compound; symmetry; system; experiment; functional; result
InRbBr4; P2_1/c; (010) surface plane, 7.2 Å thin film; -; PBEsol; CBM depth below vacuum 3.86 eV
indium(III) nitride; -; (10-10) surface plane, 6.2 Å thin film; InN (P63mc): electron affinity 5.8 eV (approximate); PBE; CBM depth below vacuum 4.55 eV
SnGeSi14; Cm; -; -; GFN1-xTB (tight binding); "longitudinal wave speed cL in a polycrystal 7.120 km/s; transverse elastic wave velocity in the polycrystal 3.913 km/s; Debye temperature from elastic constants 459.1 K"
vanadyl molybdate; P4/n; isolated sheet, 2-layer-thick film; -; HSE06; net spin moment 0.14 μB/atom
YScTa2O8; P1; -; -; PBEsol; "D_calc 7.628 g/cm3; average nearest-neighbour interatomic distance 2.021 Å; lattice constant a 5.065 Å; unit cell dimension b 5.121 Å; c lattice constant 5.292 Å; average distance between Y and its 7 nearest neighbours 2.265 Å"
TiHfGe2Si2; C2; (100) surface plane, 4.4 Å thin film; -; PET-OMat-S (machine-learned potential); surface formation energy 1.17 J/m2
AgScS2; R3m; (11-20) surface plane, 3.7 Å thin film; -; PBEsol; CBM depth below vacuum 3.93 eV
Al5P3As2; R3m; (11-20) surface plane, 5.9 Å thin film; -; PBE; CBM depth below vacuum 5.19 eV
BaHfS3; Pm-3m; neutral S vacancy, 40-atom cell, from the pure elements; -; PET-MAD-S 1.6 (machine-learned potential); energy of formation 2.73 eV
rhombohedral LN; R3c; -; a = 5.15, c = 13.86 Å (hexagonal, single crystal), density 4.64 g/cm³ (trigonal, X-ray density); PBEsol; "lattice constant a 5.133 Å; c lattice constant 13.81 Å; D_calc 4.674 g/cm3; average nearest-neighbour interatomic distance 1.917 Å; smallest interatomic separation 1.884 Å"
PtNi3Si4; Pm; Co_{Ni} defect (site 2 of 3), 1 of 12 replaced; -; r2SCAN; energy of substitution -0.08 eV
Zn2STe; R3m; (11-20) surface plane, 4.0 Å thin film; -; HSE06@PBE; ionisation energy 6.36 eV
fcc ruthenium metal; -; (111) surface plane, 11.0 Å thin film; Ru (P63/mmc): work function 4.75 eV; r2SCAN; work function Φ 4.93 eV
As2O5; Fdd2; neutral O vacancy (site 3 of 3), 28-atom cell; -; PBEsol; "calculated widest gap in the density of states around EF 1.464 eV; calculated occupied-unoccupied gap 1.464 eV"
AlGa3P4; Amm2; -; -; SCAN; orientationally averaged effective hole mass (harmonic average) 0.253 m_e
Ag2CuSn; Pmn21; (100) surface, 4.6 Å film; -; r2SCAN; work function Φ 4.44 eV
Mg2K2SbAs; C2/c; -; -; r2SCAN; "lattice constant a 9.383 Å; unit cell dimension b 16.06 Å; c lattice constant 6.619 Å"
GeSiC; P3m1; (11-20) surface plane, 5.0 Å thin film; -; PBEsol; surface formation energy 1.31 J/m2
zirconium titanate; I-4m2; (100) surface plane, 5.8 Å thin film; -; PBE; CBM depth below vacuum 4.15 eV
rhombohedral antimony; R-3m; (0001) surface plane, 11.0 Å thin film; -; PW91; electronic density of states near the Fermi level (within about 0.2 eV) 0.066 states/eV per atom
Cu6Pt; C2/m; -; -; r2SCAN; electronic density of states near the Fermi level (within about 0.2 eV) 0.305 states/eV per atom
GeSiO4; I4_1md; (110) surface plane, 4.3 Å thin film; -; PBEsol; "average nearest-neighbour interatomic distance 1.742 Å; slab thickness between the outermost nuclei 4.013 Å; smallest interatomic separation 1.705 Å"
CaBaF4; R-3m; -; -; PBE; calculated smallest direct gap 6.545 eV
rock-salt lanthanum antimonide; Fm-3m; Ca_{La} defect, 1 of 16 replaced; -; MACE-MPA-0 (machine-learned potential); energy of substitution 1.07 eV